First-principles data

With PBEsol on HSE06 geometries, we obtain for a Be interstitial defect in Si-I (charge +1, spin 1/2, about D3d symmetry, nucleus: Si with 4 Si at 2.35 to 2.36 Å, 5.25 Å from the atom with the most spin, mean of 6 alike) (remark: the isotropic part lacks core polarization) a ²⁹Si isotropic hyperfine coupling constant of -10.8 MHz and an anisotropic ²⁹Si hyperfine constant b (A∥ = a + 2b) of -0.34 MHz.

With r²SCAN on HSE06 geometries, we obtain for a complex of As on the Si site and Sc on the Si site in 4H-SiC (4H polytype, charge +1, spin 1/2, on the hexagonal site of Si and the quasi-cubic site of Si, about Cs symmetry, nucleus: Si with 4 C at 1.87 to 1.89 Å, 4.5 Å from the atom with the most spin, mean of 2 alike) (remark: the isotropic part lacks core polarization) a ²⁹Si isotropic hyperfine coupling constant of -6.57 MHz and an anisotropic ²⁹Si hyperfine constant b (A∥ = a + 2b) of -2.54 MHz.